Simulation summary

LiCuCl2 (space group P4/mmm, #123)
functional: PBEsol
hole mass (harmonic mean over directions): 0.869 m_e

ordered Sn0.2Si0.8C (space group R3m, #160)
functional: GFN1-xTB (tight binding)
hole mass (harmonic mean over directions): 1.187 m_e
shear modulus (Hill average): 122.1 GPa
Young's modulus (Hill average): 304.2 GPa
elastic constant C11: 396.6 GPa
elastic constant C12: 127.8 GPa

BaHfSi3O9 (space group P-6c2, #188), -0.8% biaxial strain in the (0001) plane
functional: PBEsol
hole mass (harmonic mean over directions): 2.981 m_e
energy relative to the unstrained cell: 1.144 meV/atom
mean in-plane stress, positive in tension: -1.392 GPa

α-silicon nitride
functional: PBE+D3
remark: doubtful
hole mass (harmonic mean over directions): 1.392 m_e